Calculated properties

According to r2SCAN-D4//ωB97X-D3(BJ), the gas-phase reaction Ti(N(CH3)2)4 + SiH(NH2)3 → TiH(N(CH3)2)3 + Si(NH2)3(N(CH3)2) (second reactant: a molecular model of a hydride on nitride; surface modeled: silicon nitride) (remark: not checked against measurements) has a heat of reaction ΔH at 298 K of 31.4 kJ mol⁻¹.